{"compound": "amorphous GaZnO_x (Ga/Zn = 5/1)", "system": "Ga atom (with a share of the trapped electrons; neighbours O at 1.90, 1.93 and 1.94 Å; nearest metal Ga at 2.63 Å; 1.68 Å from the defect) at an O vacancy (charge 0; the missing O was bonded to 3 Ga; nearest metals Ga at 1.6 Å, Ga at 1.7 Å, Ga at 2.3 Å, Ga at 3.2 Å and Ga at 3.3 Å)", "method": "LAK ΔSCF on r²SCAN geometries", "remark": "not checked against measurements; a learned potential made the glass; includes a lasting rearrangement of the glass", "core-level Ga 2p binding-energy shift (relative to its element's mean in the defect-free film) [eV]": -0.25}